Simulation summary

## Ag2Sc2GeO6 (C2/m)
r2SCAN shifted to the HSE06 gap results
static index of refraction (electronic only): 2.00
electronic part of the relative permittivity (εel): 4.00
589 nm refractive index: 2.05
long-wavelength birefringence: 0.077
refractive-index anisotropy at 589 nm: 0.085
Abbe number: 27

## orthorhombic CsRbAgP (Ama2, No. 40)
r2SCAN+rVV10 results
average electron effective mass: 0.55 m0